Computed values

Q: What does HSE06 give for Hf₂CrZn (P4/mmm)?
A: The density of states within about 0.2 eV of the Fermi energy is 0.651 states/eV per atom and the average Fermi velocity is 3.591 10⁵ m/s.

Task: estimate the r2SCAN result for EuNiSi3 (I4mm).
Answer: density of states within about 0.2 eV of the Fermi energy 0.422 states/eV per atom, spin polarization around the Fermi energy 38.53 % and largest on-site spin moment 6.383 μB